## V64Al31C32Sb (space group No. 187)
r2SCAN results
density: 5.04 g/cm³
energy relative to competing phases: 3 meV/atom
cohesive energy: 5.71 eV/atom
density of states at the Fermi level: 0.59 per eV per atom

## La2IrSi3 (space group No. 191)
r2SCAN results
density: 7.06 g/cm³
energy relative to competing phases: -48 meV/atom
cohesive energy: 5.82 eV/atom
density of states at the Fermi level: 0.33 per eV per atom

## stannite CuZn2GaS4
r2SCAN results
density: 4.27 g/cm³
energy relative to competing phases: 3 meV/atom
cohesive energy: 3.52 eV/atom

## TiTaN (space group Pmn21)
r2SCAN results
density: 10.58 g/cm³
energy relative to competing phases: 42 meV/atom
cohesive energy: 7.08 eV/atom
density of states at the Fermi level: 0.25 per eV per atom

## CaMg2Sb2 (space group No. 164)
r2SCAN results
density: 3.88 g/cm³
energy relative to competing phases: -98 meV/atom
cohesive energy: 3.01 eV/atom
lab value: density 3.95 g/cm³ (Al2CaSi2 type, direct density measurement)

## LiSn3Te4 (space group No. 139)
r2SCAN+rVV10 results
density: 6.12 g/cm³
energy relative to competing phases: 13 meV/atom
cohesive energy: 3.18 eV/atom
density of states at the Fermi level: 0.49 per eV per atom

## CdBe4Te5 (space group No. 119)
r2SCAN results
density: 5.25 g/cm³
energy relative to competing phases: 37 meV/atom
cohesive energy: 3.21 eV/atom

## Ca8La8Fe8Sn7RuO48 (space group P1)
HSEsol results
density: 6.20 g/cm³
energy relative to competing phases: 28 meV/atom